DFT results

When the Cu_{Ru} defect in RuRh2Pd in P4/mmm (1 of 8 replaced) is calculated with DFT (r2SCAN), the cell parameter a is 2.694 Å, the c-axis lattice parameter is 7.671 Å, the average of the 12 shortest interatomic distances from the doping site is 2.657 Å and the relative change in volume per atom is -0.284 %.

When a (010) slab of WIrRh (roughly 9 angstroms thick, using the ordered phase's crystallographic axes, outermost iridium atoms replaced by ruthenium) is calculated with DFT (r2SCAN), the workfunction is 5.0 eV.

When the (110) face of Zr4CN3 in P4/mmm (t_film = 9.2 Å) is calculated with DFT (PBEsol), the calculated VBM–CBM gap is 0.0 eV.

When Rb2Cu2HfTe4 in C2/m is calculated with DFT (PBEsol), the formation energy from the elements is -0.7 eV/atom.

We ran hybrid DFT (HSE06) on the (11-20) face of InAlSbAs in P3m1 (t_film = 13.0 Å) and found that its mean nearest-neighbour distance is 2.545 Å, its distance between the top and bottom atomic planes of the slab is 11.42 Å and its shortest nearest-neighbor distance is 2.405 Å.

We ran DFT (r2SCAN) on the Va_{Nb} (q = 0) defect (next to 4 Nb and 4 V) in Nb3V in Fm-3m (32-atom cell, V-rich growth conditions) and found that its formation enthalpy is 2.8 eV.

When VW in P4/nmm is calculated with PBEsol+DMFT, the calculated VBM–CBM gap is 0.0 eV.

When the Se_{P} defect (next to 3 Al and 1 In) in InAl3PAs3 in P3m1 (1 of 6 replaced) is calculated with DFT-LDA (remark: doubtful: it includes the strain energy of another functional's geometry), the substitution energy is 0.5 eV.

When HfTi3Ta4Si4 in Amm2 is calculated with DFT (PBEsol), the calculated VBM–CBM gap is 0.0 eV.

When the Te_{Cd} (q = 0) defect (site 3 of 4) in Cd4Zn2S5Te in Cm (24-atom supercell) is calculated with DFT (r2SCAN), the average nearest-neighbor outward relaxation at the defect site is 0.124 Å and the max. displacement of host atoms is 0.303 Å.

When Fe5Ga in Cmmm is calculated with OFR2, the net spin moment is 2.0 μB/atom.

We ran HSEsol on the (10-10) face of WTi2O6 in P-31m (t_film = 8.6 Å) and found that its net spin moment is 0.2 μB/atom.

When the (100) face of ordered Mg0.5Hg0.5Te in Pmn2_1 (t_film = 4.6 Å) is calculated with HISS+SOC, the E_vac − E_VBM is 6.1 eV.

We ran HISS on LaTa2Fe3 in P4/mmm and found that its density of electronic states g(E) within roughly 0.2 eV on either side of the Fermi level is 0.428 states/eV per atom.

We ran DFT (r2SCAN) on Sr4Zn8SnGeSi6 in I-42m and found that its V/N is 20 Å^3/atom.

When CaY2Cu6 in P6/mmm is calculated with DFT (r2SCAN), the cell parameter a is 7.271 Å and the c-axis lattice parameter is 3.633 Å.